Simulation summary

ordered Mg0.125Zn0.875Se (No. 216) by r2SCAN (remark: without LO-TO splitting) -> highest zone-center phonon 311 cm⁻¹
Sr3Al3N5 (P-1), at 600 K by r2SCAN -> cubic forces at classical thermal displacements percent of harmonic 20, four phonon percent of heat carrying phonons scattering 10, tunnelling percent of conductivity 21
Ca2ZnMoO6 (No. 146), at T = 300 K by r2SCAN -> lattice thermal conductivity 3.0 W/(m K), isotopically pure lattice thermal conductivity 3.0 W/(m K), lattice thermal conductivity in 100 nm grains 2.4 W/(m K), lattice thermal diffusivity 1.1 mm²/s, isochoric heat capacity 2.77 MJ/(m³ K), heat capacity weighted anharmonic linewidth percent of frequency 4.4
AgMgInSe3 (No. 8), hole carriers by r²SCAN + SOC (remark: The undoped crystal's own electrons and holes change the coefficient by 10 μV/K or more up to 10¹⁸ per cm³ at 600 K and up to 10¹⁹ at 900 K, and the second set's often at heavier doping and lower temperature too. Those values hang on the gap, and on giving electrons and holes the same relaxation time. r2SCAN usually makes a gap too narrow. HSE06 gives these bands a gap of 1.21 eV) -> Seebeck coefficient at 900 K (doping 1e+18 per cm³) 28 μV/K, Seebeck coefficient at 900 K (doping 1e+19 per cm³) 467 μV/K, Seebeck coefficient at 900 K (doping 1e+20 per cm³) 293 μV/K, Seebeck coefficient at 900 K (doping 1e+21 per cm³) 103 μV/K
Y7ScO12 (No. 15), hole carriers by HSE06 + SOC (remark: The holes are so heavy that they may hop rather than move in bands, which the calculation assumes) -> highest power factor over relaxation time (300 K) 14 ×10¹⁰ W/(m K² s), highest power factor over relaxation time (600 K) 16 ×10¹⁰ W/(m K² s), highest power factor over relaxation time (900 K) 16 ×10¹⁰ W/(m K² s)
NaEuCu2F8 (No. 97) by r2SCAN -> nearest neighbours (Cu–F) 1.89 Å, nearest neighbours (Eu–F) 2.33 Å, nearest neighbours (Na–F) 2.40 Å
MgAl2Te4 (No. 82) by r²SCAN and r²SCAN+rVV10 -> highest polar longitudinal frequency 345 cm-1
Ba4Co3NbO12 (No. 1) by r²SCAN+U -> rms displacement at 298 K (Nb, a) 0.057 Å, rms displacement at 298 K (Nb, b) 0.056 Å, rms displacement at 298 K (Nb, c) 0.056 Å, rms displacement at 298 K (O, a) 0.078 Å, rms displacement at 298 K (O, b) 0.079 Å, rms displacement at 298 K (O, c) 0.079 Å